Calculated properties

orthorhombic Mo3ReS8 [Imm2], neutral molybdenum vacancy defect (site 1 of 2), 24-atom cell | PBE+D3(BJ) | density of states within about 0.4 eV of the Fermi level 0.459 states/eV per atom
SnC [Fm-3m], (001) surface, 7.1 Å film | PBE+SOC (remark: doubtful) | density of states within about 0.2 eV of the Fermi level 0.466 states/eV per atom
(10-10)-oriented hexagonal TiReSi surface [P-62m], 19.5 Å film | DFT-PBE | computed band gap 0.00 eV
monoclinic In2Al5AsSbP5 [Cm] | PBE+D3(BJ) (remark: doubtful: it includes the strain energy of another functional's geometry) | energy of mixing from In2Al5AsSb6 and In2Al5AsP6 in the P1 structure 20.30 meV/atom
tetragonal KIn2Ga2 [I4/mmm], aluminum substituting for gallium, 25% Al | DFT (LDA) | density of states within about 0.4 eV of the Fermi level 0.317 states/eV per atom
Sc2GeSiO7 [Cm] | DFT-HSE06 | computed band gap 6.37 eV
alpha-PbO [P4/nmm], ultrathin sheet, 1 layer | HSE06@PBE | computed band gap 3.63 eV [experimental value: bulk PbO (tetragonal, P4/nmm): band gap 1.9 eV (indirect)]
rhombohedral LaYGeI2 [R3m] | DFT-r2SCAN | computed smallest direct gap 0.672 eV
(100)-oriented K2NiF4-type Rb2CdCl4 surface, 5.2 Å film | DFT-PBEsol | surface energy 0.13 J/m²
FeCoB [Ima2], (010) surface, 5.0 Å film | WC | computed band gap 0.00 eV
trigonal Sn2Si6C7Ge [P3m1] | DFT-PBE | density of states within about 0.4 eV of the Fermi level 0.104 states/eV per atom
cubic LiAlF4 [P-43m] | vdW-DF-cx | computed smallest direct gap 7.227 eV